DFT results

| Crystal | Method | Distance to the nearest Si atom (at the easiest hop's saddle) [Å] | Height above the clean surface's outermost atom (at the easiest hop's saddle) [Å] | Bader charge (at the easiest hop's saddle) [e] | Magnitude of its Hirshfeld spin moment (at the easiest hop's saddle) [μB] |
|---|---|---|---|---|---|
| single gallium adatom on the clean (100) surface of silicon with a p(2×2) buckled-dimer reconstruction | r²SCAN+rVV10 | 2.48 | 1.42 | 0.36 | 0.12 |